Simulation summary

OH on CH2CHCH2/Rh(111) at a precoverage of 3.0 CH2CHCH2/nm², A = 1.01 nm²
functional: RPBE//rev-vdW-DF2
remark: the same calculation in rev-vdW-DF2 missed its lab check on clean surfaces
energy of formation from H2O(g) and H2(g): 0.76 eV
adsorption energy relative to that on the clean surface (positive = destabilized): 0.23 eV

OH adsorbed on Al/Rh-terminated RhAl(110)
functional: rev-vdW-DF2
remark: this method missed its lab check
energy of formation from H2O(g) and H2(g): -0.68 eV

atomic Ru adsorbed on Ru(0001)
functional: rev-vdW-DF2
remark: this method missed its lab check
ΔEf (reference: Ru(s)): 1.34 eV

O vacancy near the Al2O3/4H-SiC(0001) interface, 3.1 Å into the amorphous Al2O3 from interface 2, the C face, (000-1), of 4H-SiC against Al2O3, at a site bonded to 3 Al, Fermi level at the VBM of 4H-SiC, against O2 molecules
functional: HISS
remark: one site in one model; a nearby site is lower; a lower state of another sort isn't counted; not checked against measurements
formation energy of the 0 charge state: 5.95 eV

Mo(CH2CHCH2) on Mo(110)
functional: r2SCAN+rVV10//rev-vdW-DF2
remark: the same calculation in rev-vdW-DF2 missed its lab check
formation energy (reference species: Mo(s), CH4(g), H2(g)): 2.54 eV

single F-for-O substitution in an amorphous oxide with cation composition In:Ga:Zn = 5:1:6, Fermi level at the conduction band edge, reference states ½F2 and ½O2, oxygen site with original nearest neighbors Ga (1.84 Å) and In (2.06, 2.16 Å)
functional: DFT-r2SCAN
remark: a learned potential made the glass; not checked against measurements; one site in one model; includes a lasting rearrangement of the glass
energy required to form the defect in charge state +1: -1.20 eV

single F-for-O substitution in an amorphous InGaZnO4 model obtained by cooling at 3 K ps⁻¹, original site bonds O–Ga 1.87 Å, O–Zn 2.06 Å, O–In 2.12 Å, EF = E_CBM, chemical potentials from ½F2 and ½O2
functional: DD-PBE0
remark: a learned potential made the glass; not checked against measurements; one site in one model
energy required to form the defect in charge state -1: 0.04 eV

Co(CH3C(O)CHC(CH2)O)/CoSi2(111) (Si-terminated)
functional: optB88-vdW//rev-vdW-DF2
remark: the same calculation in rev-vdW-DF2 missed its lab check
formation energy relative to Co(s), CH4(g), H2O(g) and H2(g): 4.21 eV

interface-adjacent H interstitial in the Al2O3/Al0.25Ga0.75N(0001) heterostructure, 5.0 Å into the amorphous Al2O3 from interface 1, the Ga face, (0001), of Al0.25Ga0.75N against Al2O3, bonded to 1 O at charge +1, bonded to 2 Al at charge -1, Fermi level at the VBM of Al0.25Ga0.75N, against H2 molecules
functional: DFT-HSE06
remark: one site in one model; its depth differs with its charge; not checked against measurements
formation energy of the -1 charge state: 3.71 eV

atomic N adsorbed on Mo/Si-terminated tetragonal MoSi2(110)
functional: r2SCAN+rVV10//rev-vdW-DF2
remark: the same calculation in rev-vdW-DF2 missed its lab check
energy of formation from NH3(g) and H2(g): -0.60 eV

intact N2 molecule in the interstitial space of amorphous In–Ga–Zn oxide (In/Ga/Zn = 1/1/2), avg. of sites next to voids, EC − EF = 0, ref. N2(g)
functional: DFT-HSE06
remark: a learned potential made the glass; not checked against measurements; without dispersion
energy required to form the defect in charge state 0: 1.13 eV

oxygen vacancy near the a-Al2O3/a-InGa3Zn2O8 interface, 1.9 Å from interface 1 in a-Al2O3, coordinated by 2 Al and 1 Ga, EF at the a-InGa3Zn2O8 VBM, chemical potential referenced to O2 molecules
functional: HISS
remark: one site in one model; a nearby site is lower; a lower state of another sort isn't counted; a lower structure may be missing; not checked against measurements
formation energy of the +2 charge state: -2.25 eV

AlCl4 adsorbed on the Al-terminated θ-CuAl2(001) surface
functional: r2SCAN+rVV10//rev-vdW-DF2
remark: the same calculation in rev-vdW-DF2 missed its lab check; some starts fell apart, so it may be short-lived
formation energy (reference species: Al(s), HCl(g), H2(g)): -6.67 eV

adsorbed SiN(CH3)2 on Si-terminated Mo5Si3(110)
functional: rev-vdW-DF2
remark: this method missed its lab check
formation energy w.r.t. CH4(g) + NH3(g) + SiH4(g) + H2(g): 0.49 eV

an S vacancy near the interface of amorphous SiO2 on monolayer MoS2, 1.5 Å into the monolayer MoS2 from interface 2, at a site bonded to 3 Mo, Fermi level at the VBM of monolayer MoS2, against orthorhombic S8
functional: r2SCAN+rVV10
remark: one site in one model; not converged with the cell's size; not checked against measurements
formation energy of the 0 charge state: 2.94 eV
formation energy of the -2 charge state: 6.22 eV

Si-terminated TiSi(210) (lattice constants b < c < a) with adsorbed Ti(CH2)
functional: RPBE//rev-vdW-DF2
remark: the same calculation in rev-vdW-DF2 missed its lab check
formation energy (reference species: Ti(s), CH4(g), H2(g)): 1.91 eV

F-doped amorphous In-Ga-O (one F_O, In:Ga = 1:2), O position with first-shell Ga at 1.84, 1.88 Å and In at 2.17 Å in the undefected host, EF at the CB minimum, (1/2)F2 and (1/2)O2 as energy references
functional: DFT-HSE06
remark: a learned potential made the glass; not checked against measurements; one site in one model
energy required to form the defect in charge state +1: -0.27 eV

interstitial molecular O2 in amorphous gallium zinc oxide (Ga:Zn = 1:5), next to a cavity, relaxed structure at charge 0: triplet-state O2, first O not metal-bound, second O bound to Zn at 2.46 Å, EF = EC, O2 gas reference
functional: HISS
remark: a learned potential made the glass; not checked against measurements, and a related check on crystals missed; without dispersion; one site in one model; includes a lasting rearrangement of the glass
energy required to form the defect in charge state -1: -0.78 eV
energy required to form the defect in charge state -2: -1.59 eV

N-doped amorphous In-Zn-O (one N_O, In:Zn = 1:3), O site originally coordinated by three Zn (1.93, 1.96, 2.19 Å) and one In (2.17 Å), EF at the CBM, relative to ½N2 and ½O2
functional: HISS
remark: a learned potential made the glass; not checked against measurements, and a related check on crystals missed; one site in one model
energy required to form the defect in charge state +1: 5.54 eV
energy required to form the defect in charge state -1: 3.73 eV

oxygen vacancy near the a-HfO2/a-In3GaZn2O8 interface, 0.1 Å from interface 2 in a-HfO2, coordinated by 2 Hf and 1 Zn, EF at the a-In3GaZn2O8 VBM, chemical potential referenced to O2 molecules
functional: DFT-r2SCAN
remark: one site in one model; a nearby site is lower; a lower state of another sort isn't counted; a lower structure may be missing; not checked against measurements
formation energy of the +2 charge state: -0.31 eV

O vacancy near the interface of an amorphous HfO2 layer on a WS2 monolayer, a-HfO2, distance to interface 1: 3.2 Å, site coordination: 3 Hf, EF = E_VBM(ML WS2), reference: O2 molecule
functional: HSE06+D3(BJ)
remark: one site in one model; not checked against measurements
formation energy of the +1 charge state: 3.77 eV
formation energy of the 0 charge state: 6.41 eV

oxygen vacancy near the a-ZrO2/a-Al2O3 interface, 3.1 Å into the amorphous ZrO2 from interface 2, site bonded to 2 Zr, EF at the VBM of amorphous ZrO2, vs. O2 molecules
functional: DFT-r2SCAN
remark: one site in one model; not checked against measurements
formation energy of the +1 charge state: 3.09 eV

incorporated water (one molecule, as H2O or two hydroxyls) in amorphous In-Ga-Zn-O with [In]:[Ga]:[Zn] = 1:3:2, at a site beside a void where it rests at charge 0 as two hydroxyls, with O bonded to Ga at 1.86 Å, Zn at 1.94 Å, and O bonded to Ga at 1.87 Å, Fermi level at the conduction band minimum, against water vapour
functional: DFT-HSE06
remark: a learned potential made the glass; not checked against measurements, and a related check on crystals missed; without dispersion; one site in one model
energy required to form the defect in charge state 0: -0.87 eV

TiCl2 adsorbed on C49 TiSi2(021) with Si termination (a < c < b setting)
functional: optB88-vdW//rev-vdW-DF2
remark: the same calculation in rev-vdW-DF2 missed its lab check
formation energy (reference species: Ti(s), HCl(g), H2(g)): -3.90 eV